Calculated properties

We ran rev-vdW-DF2 on the splitting of surface-bound CH<sub>3</sub>NH into surface-bound CH<sub>3</sub>N and one hydrogen adatom on the molybdenum/silicon-terminated (110) face of tetragonal MoSi<sub>2</sub> (remark: this method missed its lab check) and found that its intrinsic activation energy of the surface step, from the adsorbed reactant is 0.97 eV.

When aqueous [SbOF4(OH)]²⁻ (octahedral, singlet) is calculated with B3LYP-D4/C-PCM with no outer waters, the maximum harmonic frequency ω<sub>max</sub> is 3770 cm-1.

We ran r²SCAN on PBEsol geometries on randomly placed Si atoms on Al sites in IrAl (Pm-3m) (11.8 per 100 lattice sites, or 24% of the Al sites) (remark: a cell changed shape, which a film might not allow) and found that its Fermi-level DOS per atom is 0.22 states/(eV atom).

When the reaction Br* + H* → HBr(g) (recombinative desorption) at neighbouring atoms of two dimers in one row (Ge-Br and Sn-H) on otherwise H-covered Ge(001)-2×1 (2.56 nm² cell) is calculated with r²SCAN+rVV10 (remark: the saddle may be that of another motion), the ΔE<sub>ZPE</sub> of activation is -0.02 eV.

When the Y<sub>Al</sub>–Zn<sub>Al</sub> center in alpha-alumina (charge +2, spin 3/2, about C1 symmetry, nucleus: O with 3 Al at 1.90 to 1.96 Å, 2.81 Å from the atom with the most spin) is calculated with r²SCAN on HSE06 geometries (remark: the ground state is unsure; in a test radical the isotropic part was over 25% off the all-electron value), the ¹⁷O hyperfine coupling (A<sub>xx</sub> + A<sub>yy</sub> + A<sub>zz</sub>)/3 is -28.4 MHz and the electron–nuclear dipolar coupling constant T for ¹⁷O (A∥ = A<sub>iso</sub> + 2T) is -32.8 MHz.

We ran PBEsol on HSE06 geometries on Al on B's site next to C on B's site in h-BN (P63/mmc) (at the measured lattice, charge 0, spin 1/2, about C1 symmetry, nucleus: Al with 4 N at 1.75 to 2.09 Å, part of the defect, 2.72 Å from the atom with the most spin) (remark: the isotropic part lacks core polarization) and found that its isotropic ²⁷Al HFCC is 24.5 MHz and its ²⁷Al dipolar hyperfine coupling b (A<sub>∥</sub> = a<sub>iso</sub> + 2b) is 2.70 MHz.

We ran LAK on r²SCAN geometries on GaN (space group P63mc) doped with 1.2×10²¹ cm⁻³ Cl (2.78% of the N sublattice) (neutral dopants on a regular lattice, r2SCAN cell of the dopant-free crystal, SOC off) (remark: not checked against measurements; the Fermi level is uncertain) and found that its Fermi level position with respect to the conduction band edge (E<sub>F</sub> − E<sub>c</sub>) is 1.715 eV.

When In on Hf's site near the interface of amorphous HfO2 on amorphous InGaZnO4 (0.4 Å into the amorphous HfO2 from interface 1, at a site bonded to 6 O) is calculated with HISS (remark: one site in one model; a metastable level in HSE06; not converged with the cell's size; the same calculation in HSE06 missed its lab check), the E<sub>t</sub> − E<sub>v</sub> (0/-1), a-InGaZnO<sub>4</sub> is 1.47 eV.

When Al on Si's site next to As on Si's site in 4H-SiC (P63mc) (in its lowest form at each charge) is calculated with DD-r²SCAN (remark: not checked against measurements), the relaxation volume ΔV<sub>rel</sub> of the 0 charge state is 5.4 Å^3, the biaxial strain coefficient of the formation energy, (001) plane, tensile strain positive, charge state q = 0 is -143 meV/%, the minimum ∂E<sub>form</sub>/∂ε over orientations, uniaxial tension along [100] with lateral relaxation, charge state 0 is -59 meV/% and the maximum ∂E<sub>form</sub>/∂ε over orientations, uniaxial tension along [100] with lateral relaxation, charge state 0 is -56 meV/%.

When a bilayer of α-In2Se3-type In2Te3 (fourfold side down) in AbBcA BaAcB stacking (stacking notation starts at the bottom, capitals mark anions) is calculated with rev-vdW-DF2 (remark: not checked against measurements; rough, as the gap is nearly or fully closed; a layer's own planes slip at some shifts, so it may keep its form only by symmetry), the electrostatic potential offset between vacuum plateaus (top minus bottom) is -1356.0 mV, the interlayer shear frequency ω<sub>S</sub> in the rigid-layer model is 11.2 cm-1 and the ω<sub>LBM</sub> (rigid layers) is 18.6 cm-1.

We ran HSE06 on r²SCAN geometries on a Zn atom (bonded to 4 O at 1.86 to 2.06 Å) in amorphous Ga-Zn-O with Ga:Zn = 5:1 (defect-free, melt-quenched sample 4) (remark: such values missed their lab check; a learned potential made the glass) and found that its ⁶⁷Zn quadrupole coupling C_Q (eQV_zz/h) is -29.9 MHz.

We ran r²SCAN+rVV10 on rev-vdW-DF2 geometries on an ordered monolayer of the thiol C18H38S (R-SH → RS* + H*, R = octadecyl, H* on a surface anion) on bare tetragonal SrTiO3(001), SrO-ended (remark: this kind of calculation missed its lab check; at one density or more, protons moved, so the layer isn't quite the equation's product) and found that its packing density with the lower energy per molecule (3.3 vs. 4.95) is 3.30 molecules/nm².

When In impurity at a Σ19 [1-10](331) symmetric tilt GB in fcc Cu (solute on the Cu site 1.8 Å away from the interface plane, boundary area of 1.11 nm² per solute atom) is calculated with r2SCAN (remark: this method missed its lab check), the energy of the segregated solute minus that of the solute on a substitutional site in bulk Cu is -0.19 eV.

We ran r2SCAN on Zn2SnO4 (P4122) with F on 6.25% of the O sites (3.1×10²¹ cm⁻³) (periodic array of neutral dopants, site beside 3 Zn and 1 Sn, at the undoped r2SCAN lattice, site symmetry 1, no spin-orbit coupling) (remark: the same calculation in HSE06 missed its lab check; another form is close in energy, and other methods may prefer it; the Fermi level is uncertain) and found that its Fermi level with the valence band maximum set to zero is 3.635 eV and its doping-induced increase in optical bandgap is 1.629 eV.

We ran rev-vdW-DF2 on solid Sn3(Me)6S3 (molecular crystal, space group P43212, 4 formula units per primitive cell) (remark: this method missed its lab check on differences between like compounds; melting and decomposition are ignored; this method overstates metal-organics' vapor pressures, on average over tenfold; this functional's sublimation energies depend on the pseudopotentials) and found that its log₁₀[p<sub>vap</sub>(25 °C)/Pa] is -2.4, its log₁₀[p<sub>vap</sub>(75 °C)/Pa] is 0.4, its log₁₀[p<sub>vap</sub>(125 °C)/Pa] is 2.5, its log₁₀[p<sub>vap</sub>(175 °C)/Pa] is 4.2 and its solid–vapour equilibrium temperature at 1 Torr is 387 K.

We ran r²SCAN+rVV10 on the etch step ClF3(g) → ClF (near the surface, with no covalent bond to it) + F (on 1 Ge) + F (on 1 Si) (ClF3 breaking its Cl-F bond) on clean, dimer-reconstructed Si<sub>0.5</sub>Ge<sub>0.5</sub>(100) with buckled dimers in a p(2×2) cell (lateral cell size: 1.22 nm²) (remark: its k-points omit Γ, so the gap may be too wide; one random arrangement of the alloy) and found that its calculated HOMO–LUMO gap of the thin slab before the step, including surface states is 0.57 eV.

We ran r2SCAN on an In atom (with a share of the trapped electrons; neighbours O at 2.12, 2.23, 2.26, 2.26 and 2.45 Å; nearest metal In at 3.04 Å; 2.0 Å from the defect) at an O vacancy (charge 0; the missing O was bonded to 2 In and 2 Zn; nearest metals In at 1.5 Å, In at 2.0 Å, Zn at 2.5 Å, Zn at 2.9 Å and Zn at 3.0 Å) in amorphous In-Zn-O with In:Zn = 1:3 (remark: such values missed their lab check, which had only other elements; a learned potential made the glass; includes a lasting rearrangement of the glass) and found that its C_Q (e²qQ/h) of ¹¹⁵In is -198 MHz and its quadrupole asymmetry parameter η is 0.73.

We ran rev-vdW-DF2 on the reaction SiH3CH3* → CH3* + SiH3* on Si-terminated CoSi2(111) precovered with 3.4 acac per nm² (1.49 nm² cell, acac: acetylacetonate) (remark: this method missed its lab check on clean surfaces' barriers; the layer has a lower arrangement that the search missed; the surface itself rearranges; the layer rearranges into a higher form than its reference, and a lower one may exist; the barrier may be too low, as DFT didn't follow the whole path) and found that its E<sub>TS</sub> − E(gas-phase reactant) is 1.60 eV.

We ran r²SCAN+rVV10 on rescaled r²SCAN geometries on one S atom captured by the N monovacancy in molybdenum mononitride (Pnma, #62) (S coordination: 6 Mo + 6 N) (remark: not checked against measurements; the small cell strains the interstitial, raising its energy) and found that its interstitial S–vacancy binding energy without zero-point correction (positive = attractive) is 4.45 eV and its energy released when the vacancy captures an interstitial S atom (positive if exothermic, with r²SCAN zero-point correction) is 4.45 eV.

We ran r²SCAN on HSE06 geometries on the Y<sub>Hf</sub>–Li<sub>i</sub> center in monoclinic hafnium oxide (P2<sub>1</sub>/c, #14) (charge -1, spin 1/2, about C1 symmetry, nucleus: Hf with 7 O at 2.04 to 2.26 Å, 3.64 Å from the atom with the most spin) (remark: hardly checked against measurements for such a metal; this charge is never the stable one; the orbital term is left out, and may be large; the isotropic part lacks core polarization) and found that its isotropic hyperfine coupling constant of ¹⁷⁷Hf is 11.1 MHz and its ¹⁷⁷Hf dipolar HFC A<sub>dip</sub> (A∥ = A<sub>iso</sub> + 2A_dip) is -0.38 MHz.

We ran r²SCAN+rVV10//rev-vdW-DF2 on Ni(tmeda)(C2H4)Cl adsorbed on Al-terminated Ni2Al3(10-11) (tmeda: tetramethylethylenediamine) (remark: the same calculation in rev-vdW-DF2 missed its lab check; some starts fell apart, so it may be short-lived) and found that its E<sub>form</sub> (ref. Ni(s), CH<sub>4</sub>(g), NH<sub>3</sub>(g), HCl(g), H<sub>2</sub>(g)) is 5.22 eV.

When monolayer CdCl<sub>2</sub> on monolayer GaSe in antiparallel AbbA BaC stacking (stacking notation starts at the bottom, capitals mark anions, common in-plane lattice imposed on the layers) is calculated with rev-vdW-DF2 with spin-orbit coupling (remark: not checked against measurements), the valence band maximum with respect to the top-side vacuum level, at 0.25 of the Γ→K distance is -5.922 eV, the layer-resolved VBM weight (layer 1, numbered bottom to top) is 96 %, the layer-resolved VBM weight (layer 2, numbered bottom to top) is 4 %, the conduction band edge at Γ with respect to the vacuum level above the slab is -4.372 eV, the share of the CBM partial charge density in layer 1 from the bottom is 53 % and the share of the CBM partial charge density in layer 2 from the bottom is 47 %.

We ran r²SCAN+rVV10 on the band of the rock of NH2 bonded to Hf (2 modes per cell) at the reacting site after the step N-H* + N-Hf(NH2)3* → (N)2Hf(NH2)2* + NH3 (earlier: HfCl4 binds at N-H and loses Cl as HCl, then NH3 replaces the grafted group's Cl with NH2, releasing HCl (three times)) on AlN(10-10), with one NH2 on each top Al and one H on each top N (0.9 nm² cell) (remark: not checked against measurements; the product may have lower forms; less sure, as it couples to atoms that were held) and found that its IR intensity per cell with the field normal to the surface is 0.6 km/mol.

We ran r²SCAN + T-matrix and Boltzmann transport on Ce on In's site in ZnInGaO4 (R3m) (ordered model, charge +1, no free-carrier scattering, 1e20 defects/cm³, averaged over directions) (remark: this method missed its lab check on dopants that give free carriers; the defect's scattering is probably a little low; the real, disordered material conducts heat much less well) and found that its phonon thermal conductivity at 300 K with defect-induced force-constant changes but no mass difference is 22.7 W/(m·K).

We ran RPBE//r²SCAN+rVV10 on the removal of one surface atom as Ir(g) on O/Ir(111) with 11.8 O atoms nm⁻² adsorbed on the originally clean surface (in-plane supercell area: 0.76 nm2) (remark: not checked against measurements; a rebuilt layer, which a real surface needn't reach; an upper bound) and found that its E<sub>removal</sub> (easiest site found, any ligands from the surface) is 6.33 eV.

When Mn solute at the hcp Ru (21-31) twin boundary (substituted for Ru, areal solute concentration 3.21 atoms/nm²) is calculated with r2SCAN, the nearest-neighbor Mn-Ru distance (shortest) is 2.37 Å, the net atomic charge of the Mn solute from Bader analysis is 0.67 e, the GB expansion along the plane normal, referenced to the clean GB is -0.05 Å and the Mn dopant magnetic moment is 3.09 Bohr magnetons.

We ran r2SCAN on one Cl atom captured by the Ni monovacancy in trinickel silicide (Pm-3m, #221) (Cl coordination: 4 Ni + 4 Si) and found that its shortest Cl-Ni interatomic distance is 2.14 Å, its shortest Cl-Si interatomic distance is 2.76 Å and its off-centre distance of chlorine from the closest ideal nickel site (vacated) is 0.67 Å.

We ran ωB97M-V//PBE0-D3(BJ) on the gas-phase reaction [AgMe]2 → 2 AgMe (remark: not checked against measurements) and found that its reaction Gibbs energy, Δ<sub>r</sub>G, at T = 500 K and p = 1 bar is 22 kJ mol⁻¹ and its reaction Gibbs energy, Δ<sub>r</sub>G, at T = 700 K and p = 1 bar is -2 kJ mol⁻¹.

When layered hexagonal (held flat) AlN with B on 12.5% of the cation sites and Gd on 12.5% of the cation sites (stress-free, one quasi-random Al36B6Gd6N48 cell) is calculated with r²SCAN+rVV10 (remark: not checked against measurements), the energy above the wurtzite phase is 292.8 meV per formula unit.

When a free-standing (-111) slab of monoclinic (P21/c) Hf<sub>0.5</sub>Zr<sub>0.5</sub>O<sub>2</sub> with 6 cation layers (Hf and Zr in alternate planes, with 2 H2O taken up on each face, doped with 2 N for O and 1 O vacancy per 44 Å² cell, dopants in the second cation layer at the face with the higher vacuum level before doping) is calculated with PBEsol on r²SCAN+rVV10 geometries (remark: not checked against measurements; sensitive to the arrangement of H), the doping-induced shift in the vacuum-level offset (high-E<sub>vac</sub> side minus low-E<sub>vac</sub> side, as assigned before doping) is 0.19 eV.

We ran HSE06 on r²SCAN geometries on an O atom (bonded to 3 In and 1 Zn; 3.42 Å from the defect) at interstitial H (charge +1; as a hydroxyl; nearest metals Zn at 2.5 Å, In at 2.6 Å, In at 2.7 Å, In at 3.1 Å and Zn at 3.1 Å) in amorphous In-Zn oxide (In:Zn = 2:1) (remark: such values missed their lab check; a learned potential made the glass; includes a lasting rearrangement of the glass) and found that its ¹⁷O quadrupolar coupling constant C_Q is -2.75 MHz.

We ran r²SCAN+rVV10//rev-vdW-DF2 on the reaction WCl6* → WCl5* + Cl* on Si-terminated tetragonal WSi2(112) precovered with 4.8 CH3 per nm² (1.24 nm² cell) (remark: the same calculation in rev-vdW-DF2 missed its lab check on clean surfaces' barriers; includes a transfer of charge that depends on the cell, and is probably overstated; the barrier may be too high, as the path starts above the reactants' lowest state; the layer rearranges into a higher form than its reference, and a lower one may exist) and found that its intrinsic activation energy of the surface step, from the adsorbed reactant is 0.64 eV.